Formula & Symmetry & System & Theory & Remark & Result & lab value \\
\hline
Ge3O8Ti & Immm & - & PBE & - & static relative permittivity 30.0 & - \\
corundum O3V2 & - & biaxially strained by -3% in the (10-10) plane, cell otherwise fixed & r²SCAN & doubtful: the cells may be in different spin or electronic states, so their differences needn't come from the stated change & average DOS within approximately ±0.2 eV of the Fermi level 0.269 states/eV per atom; spin polarisation of the electronic states near the Fermi level 34.62 %; maximum site-projected spin moment 1.100 μ_B & unstrained O3V2 (R-3c): ordered moment = 1.2 μB (for V) \\
Ni2CuZn3 & P4/mmm & +2% biaxial strain in the (110) plane & PBEsol & - & a-axis lattice constant 2.669 Å; unit-cell edge length c 10.10 Å; ρ 8.706 g/cm3; average distance from each atom to its closest neighbor 2.482 Å; distance from copper to the closest atom in its first coordination shell 2.565 Å; distance from copper to the furthest atom in its first coordination sphere 2.669 Å & - \\
BiGaGe2Se5 & P3m1 & - & HSE06 & - & calculated E_g 0.59 eV & - \\